Simulation summary

| Crystal | Space group | Case | Functional | Remark | Result |
|---|---|---|---|---|---|
| TaVMoRu | P4mm | neutral vanadium monovacancy (v$_\text{V}$), 32-atom host supercell | DFT-PBEsol | - | density of states within about 0.4 eV of the Fermi level 0.655 states/eV per atom |
| Ti$_3$VSi$_8$ | C2 | - | r²SCAN+SOC | - | density of states within about 0.4 eV of the Fermi level 0.344 states/eV per atom |
| IrAl5 | I4/mcm | neutral Al interstitial, 24-atom cell | DFT-r2SCAN | - | density of states within about 0.4 eV of the Fermi level 0.210 states/eV per atom |
| Ca$_3$AlO | Pm$\bar{3}$m | zinc on the calcium site (ZnCa), 1 in every 24 substituted | SOGGA | - | density of states within about 0.4 eV of the Fermi level 0.524 states/eV per atom |
| Ti$_5$Sn$_3$ | P6$_3$/mcm | manganese on the titanium site (MnTi) (15-fold site), 1 in every 20 substituted | DFT-HSE06 | - | density of states within about 0.4 eV of the Fermi level 0.479 states/eV per atom; spin polarisation near the Fermi level 2.27 %; net spin moment of the cell 4.558 μB; largest spin moment on one atom 4.378 μB |
| ordered W$_{1.5}$Mo$_{1.5}$Pt | P4mm | palladium on the platinum site (PdPt) (next to 4 Mo and 8 W), 1 in every 8 substituted | r²SCAN+SOC | - | density of states within about 0.4 eV of the Fermi level 0.767 states/eV per atom |
| Au$_3$Ag$_7$Zn | P3 | neutral antisite zinc on the silver sublattice (ZnAg) (next to 9 Ag and 3 Au), 33-atom host supercell | DFT-PBEsol | doubtful | density of states within about 0.4 eV of the Fermi level 0.260 states/eV per atom |
| Mn$_8$In | I4/mmm | - | DFT-r2SCAN | - | density of states within about 0.4 eV of the Fermi level 1.052 states/eV per atom |
| Fe3Si | Fm-3m | Rh substituting for Fe (next to 8 Fe), 1 in 24 | DFT-HSE06 | - | density of states within about 0.4 eV of the Fermi level 0.361 states/eV per atom; spin polarisation near the Fermi level -42.53 %; net spin moment of the cell 62.7 μB; largest spin moment on one atom 3.149 μB |
| ordered Hf$_{0.8}$Zr$_{0.2}$Se$_{1.6}$Te$_{0.4}$ | P3m1 | - | HSE12s | - | density of states within about 0.4 eV of the Fermi level 0.121 states/eV per atom |
| Y8Ge3TeSe4 | R-3m | I substituting for Se (site 1 of 2), 1 in 8 | DFT-r2SCAN | - | density of states within about 0.4 eV of the Fermi level 0.279 states/eV per atom |
| Zr$_5$BSn$_3$ | P6$_3$/mcm | neutral tin monovacancy (VSn), 36-atom host supercell | HISS | - | density of states within about 0.4 eV of the Fermi level 0.532 states/eV per atom |
| Ti2TaAl3 | Cmmm | - | DFT-HSE06 | - | density of states within about 0.4 eV of the Fermi level 0.467 states/eV per atom |
| WAl$_5$ | P6$_3$22 | copper on the tungsten site (CuW), 1 in every 6 substituted | WC | - | density of states within about 0.4 eV of the Fermi level 0.288 states/eV per atom |
| Co$_2$HfCSi | Cmcm | - | PBEsol+U | - | density of states within about 0.4 eV of the Fermi level 0.675 states/eV per atom |
| La$_5$Ru$_2$ | P$\bar{1}$ | gold on the ruthenium site (AuRu), 1 in every 8 substituted | BEEF-vdW | - | density of states within about 0.4 eV of the Fermi level 1.097 states/eV per atom |
| ZrTa4C5 | I4/mmm | - | HSEsol | - | density of states within about 0.4 eV of the Fermi level 0.245 states/eV per atom |
| Ta$_6$AlGe | Pm$\bar{3}$ | neutral carbon interstitial (C$_\text{i}$), 32-atom host supercell | r²SCAN+SOC | - | density of states within about 0.4 eV of the Fermi level 0.859 states/eV per atom |
| NbTi3O8 | Immm | neutral Ti vacancy (site 2 of 2), 36-atom cell | DFT-HSE06 | - | density of states within about 0.4 eV of the Fermi level 0.186 states/eV per atom |
| epsilon-TiO | - | iridium on the titanium site (IrTi) (6-fold site), 1 in every 18 substituted | DFT-r2SCAN | - | density of states within about 0.4 eV of the Fermi level 0.187 states/eV per atom |
| shandite-type Pd$_3$Tl$_2$S$_2$ | - | cadmium on the thallium site (CdTl) (8-fold site), 1 in every 8 substituted | r²SCAN+rVV10+SOC | - | density of states within about 0.4 eV of the Fermi level 0.453 states/eV per atom |
| AgZn$_2$Ga | R3m | - | rMS-RPBEl | - | density of states within about 0.4 eV of the Fermi level 0.281 states/eV per atom |
| HfZn$_3$Al$_3$ | R$\bar{3}$m | - | DFT (LDA) | - | density of states within about 0.4 eV of the Fermi level 0.346 states/eV per atom |
| TaFePd$_{14}$ | P4/mmm | neutral palladium monovacancy (VPd) (site 5 of 5), 32-atom host supercell | DFT-r2SCAN | - | density of states within about 0.4 eV of the Fermi level 0.853 states/eV per atom; spin polarisation near the Fermi level -13.96 %; net spin moment of the cell 9.075 μB; largest spin moment on one atom 3.527 μB |